* single Si vacancy on Pd-terminated Pd₂Si(112̄0) (Fe₂P type), unreconstructed, termination with the lowest surface energy: DFT (PBEsol) (remark: not checked against measurements; its lowest form is Pd vacancy plus Pd on Si's site; this ideal face wouldn't be stable in equilibrium; the crystal distorts easily, so it may depend on the cell) E_f,eff (300 °C, stoichiometric bulk reference) 1.12 eV
* the aqueous cleavage of the Ge-H bond of GeH(SiH3)2-H (a cluster model of SiGe) by NH2O⁻, 3 further explicit waters, etchant at 1 mol/L, direct path with no adduct: ωB97M-V/C-PCM//B3LYP-D4 (remark: this method missed its lab check) Gibbs free energy of association of the separated reactants into the reactant complex at 25 °C 37.7 kJ/mol, ΔG‡ vs. separated reactants (Ge–O formation, Ge–H cleavage, 2 H transfers, 25 °C) 118.7 kJ/mol, Gibbs free energy of the product complex relative to the separated reactants at 25 °C 25.8 kJ/mol
* As₂Se₃ (amorphous), reaction As-Se + HF → As-F + H-Se of one molecule with one As-Se bond, at a typical As–Se–As linkage of 100°, breaking bond 2.4 Å, target As bonded to 3 Se, leaving Se to 2 As: r2SCAN on r2SCAN+rVV10 geometries (remark: the same calculation in r2SCAN+rVV10 missed its lab check on reaction energies; a learned potential made the glass) net reaction energy E_rxn (reference: molecule in vacuum and empty glass matrix, negative values favorable) 0.55 eV
* α-Al₂O₃, La_Al–Hᵢ complex, charge +1, atom: O with 1 H at 0.99 Å, 3 Al at 1.93 to 2.15 Å and 1 La at 2.59 Å, 1.0 Å from the defect: PBEsol ΔSCF on r2SCAN geometries (remark: such values missed their lab check) change in oxygen 1s binding energy from its perfect-crystal value 2.05 eV
* otherwise hydrogen-covered silicon (001)-(2×1) surface, reaction Si3H8(g) → Si3H7* + H* (dissociative adsorption) at neighbouring atoms of two dimers in one row (bare Si and bare Si), 2.36 nm² simulation cell: r2SCAN+rVV10 transition-state interatomic distance of the Si–Si bond made in the reaction 3.22 angstrom, transition-state interatomic distance of the H–Si bond made in the reaction 1.69 angstrom, TS bond length of the Si–H bond that is cleaved 1.67 angstrom, lower bound on the TS imaginary frequency 61 1/cm
* vacant As site close to the coherent, pseudomorphic In₀.₅Al₀.₅As/In₀.₅Ga₀.₅As(001) interface, 2.2 Å into the In0.5Al0.5As from interface 1, at a site bonded to 2 Al + 2 In, Fermi level at the VBM of In0.5Ga0.5As, against grey As: HSE06 hybrid DFT (remark: one site in one model; not checked against measurements) formation energy of the +3 charge state 3.21 eV, formation energy of the +2 charge state 3.18 eV, formation energy of the +1 charge state 2.58 eV, formation energy of the 0 charge state 3.41 eV, formation energy of the -1 charge state 4.07 eV
* a-InGaO (In:Ga = 3:1), O atom (neighbours Ga at 1.98 Å (which has 4 O), In at 2.15 Å (5 O), In at 2.22 Å (5 O), In at 2.27 Å (5 O); 2.7 Å from the defect) at an O vacancy (charge 0; the missing O was bonded to 4 In; nearest metals In at 1.5 Å, In at 2.2 Å, In at 2.2 Å, In at 2.5 Å and In at 3.7 Å): r2SCAN meta-GGA (remark: such values missed their lab check; a learned potential made the glass) ¹⁷O C_Q 2.37 MHz, quadrupole asymmetry parameter η 0.17
* CH₃CH(CH₃)CH(CH₃)CH₃ on the Al/Ru-terminated (110) surface of RuAl: optB88-vdW//rev-vdW-DF2 (remark: the same calculation in rev-vdW-DF2 missed its lab check) chemisorption or physisorption energy (negative if bound) -0.87 eV, ΔEf [CH₄(g)/H₂(g) reference] 2.31 eV